Simulation summary

A Ga atom (bonded to 4 O; 3.47 Å from the defect) at interstitial H (charge -1; as a hydroxyl; nearest metals Ga at 2.4 Å, Ga at 2.5 Å, Ga at 2.6 Å, Ga at 2.8 Å and Zn at 3.0 Å) in amorphous Ga-Zn oxide (Ga:Zn = 2:1) was studied in LAK on r²SCAN geometries (remark: such values missed their lab check; a learned potential made the glass; metals trap two of the electrons; includes a lasting rearrangement of the glass), where its quadrupole coupling C_Q of ⁷¹Ga equals 14.0 MHz.
Within rev-vdW-DF2, the reaction Ni(iPr-amd)2* → Ni(iPr-amd)* + iPr-amd* on Al/Ni-terminated NiAl(110) precovered with 7.3 CH3 per nm² (1.64 nm² cell, iPr-amd: N,N'-diisopropylacetamidinate) (remark: this method missed its lab check on clean surfaces' barriers; the barrier may be too high, as the path starts above the reactants' lowest state; only an estimate, as no saddle converged) is found to have an activation barrier from the adsorbed reactant of 2.70 eV and an energy of the transition state relative to the gas-phase reactant of 1.64 eV.
Within rev-vdW-DF2, the band of the Si-N stretch of NH2 bonded to Si (mixed with the motion of the slab's own bonds; the lower in wavenumber of 2 such; one mode per cell) at the reacting site before the step N-H* + N-Hf(NH2)3* → (N)2Hf(NH2)2* + NH3 (earlier: HfCl4 binds at N-H and loses Cl as HCl, then NH3 replaces the grafted group's Cl with NH2, releasing HCl (three times)) on NH2/NH-terminated β-Si3N4(0001) (6.0 NH2 nm⁻², 6.0 NH nm⁻²) (simulation cell of 1.5 nm²) is found to have a mean length of the stretching bonds of 1.758 Å.
Within DD-r²SCAN, Ca on Ga's site next to Si on Ga's site in beta-Ga2O3 [C2/m] (in its lowest form at each charge) (remark: not checked against measurements) is found to have a lowest principal value of the elastic dipole (positive if it expands the crystal) (charge 0) of 5.4 eV, a middle principal value of the elastic dipole (positive if it expands the crystal) (charge 0) of 9.6 eV and a highest principal value of the elastic dipole (positive if it expands the crystal) (charge 0) of 12.7 eV.
Within PBE0-D3(BJ)//ωB97X-D3(BJ), the ligand redistribution TaH(CH3O)4(g) + SiH4(g) → TaH2(CH3O)3(g) + SiH3OCH3(g) (remark: not checked against measurements; the saddle lies below the separated products) is found to have an activation enthalpy at 298 K (from separated reactants, singlet path) of 31.0 kJ/mol.
An In atom (neighbours O at 2.06, 2.16, 2.21, 2.29, 2.35, 2.40 and 2.48 Å; nearest metal Zn at 2.88 Å; 4.09 Å from the defect) at an O vacancy holding one H (charge 0; as H on metal; the missing O was bonded to 4 In; nearest metals In at 2.1 Å, In at 2.1 Å, In at 2.1 Å, In at 2.6 Å and In at 2.9 Å) in amorphous indium gallium zinc oxide with an atomic ratio of In:Ga:Zn = 3:2:1 was studied in r2SCAN (remark: not checked against measurements; a learned potential made the glass; it may ionize in a larger cell; this method's Ga and In couplings were 30 to 70% too small in two measured radicals; the isotropic part lacks core polarization; this form is never the stable one in HSE06), where its isotropic ¹¹⁵In hyperfine coupling equals 138 MHz, its principal ¹¹⁵In hyperfine value (smallest in size) equals 135 MHz, its principal ¹¹⁵In hyperfine value (middle in size) equals 135 MHz and its principal ¹¹⁵In hyperfine value (largest in size) equals 143 MHz.
gaseous ZnH(SH) (name: hydrido(sulfanyl)zinc) was studied in binary-encounter-Bethe (BEB) theory on G0W0 levels//ωB97X-D3(BJ) (remark: not checked against measurements), where its electron energy at the peak of the ionization cross section equals 69 eV.
Within PBEsol, the band of the antisymmetric C-H stretch of CH2 bonded to C and Zn (mixed with the antisymmetric C-H stretch of CH3 bonded to C; one mode per cell) at the reacting site after the step O-SiMe3* + ZnEt2 → O-ZnEt* + SiMe3Et (earlier: SiMe3(NMe2) binds at O-H and loses NMe2 as HNMe2) on hydroxylated α-Al2O3(0001) surface with 15.3 bridging OH groups per nm² (simulation cell of 1.4 nm²) (remark: not checked against measurements; another conformer than in r2SCAN+rVV10; the product may have lower forms) is found to have an infrared intensity (per cell, field normal to the surface) of 0.6 km/mol.
Within ωB97X-D3(BJ), the transition state of the gas-phase ligand exchange SnH(CH3)3 + BH3 → SnH2(CH3)2 + BH2CH3 (singlet path) is found to have a magnitude of the imaginary frequency of 277 cm-1, a Sn-B distance (additional bond between the two reactants) of 2.69 Å, a Sn-B Mayer bond order (additional bond between the two reactants) of 0.17 and a total Hirshfeld charge on the first reactant's atoms of 0.25 e.
Zn_1 on clean InP(110) was studied in r²SCAN+rVV10 (remark: this method missed its lab check on metal adatoms; one such structure, met by chance), where its adsorption energy from the free atom, once it has entered or rearranged the surface equals -1.524 eV.
Within DD-RSH-CAM, Rh_W in monoclinic tungsten(VI) oxide [#14] (remark: a charge may not be stable) is found to have a zero phonon line (hole capture at charge -1) of 1.94 eV, a relaxation energy (hole capture at charge -1) of 1.29 eV, a mean phonon energy (hole capture at charge -1) of 40 meV, a lower bound on the Huang Rhys factor (hole capture at charge -1) of 32.5 and a classical barrier to nonradiative capture (hole capture at charge -1) of 0.08 eV.
An O atom (neighbours Ga at 1.83 Å (which has 4 O), In at 2.15 Å (4 O), In at 2.15 Å (5 O); 2.47 Å from the defect) at interstitial H (charge -1; as H on metal; nearest metals In at 1.9 Å, In at 2.0 Å, In at 2.7 Å, In at 2.9 Å and In at 3.5 Å) in amorphous indium gallium zinc oxide with an atomic ratio of In:Ga:Zn = 4:1:1 was studied in r2SCAN (remark: such values missed their lab check; a learned potential made the glass; usually not the lowest form at this charge), where its quadrupole coupling C_Q of ¹⁷O equals 3.89 MHz and its field-gradient asymmetry η equals 0.46.